- tetragonal ordered AgGe0.5Sn0.5 (P4/mmm): DFT (PBEsol) D(E) averaged from about 0.2 eV below to about 0.2 eV above EF 0.352 states/eV per atom, shear modulus (VRH average) 8.92 GPa, modulus of elasticity (Hill average) 25.87 GPa, elastic stiffness constant C11 100.7 GPa, elastic stiffness constant C12 80.19 GPa, elastic stiffness constant C13 76.62 GPa
- triclinic Ba2CuAgO8 (P1): LAK (remark: doubtful: it includes the strain energy of another functional's geometry) heat of formation -1.2 eV/atom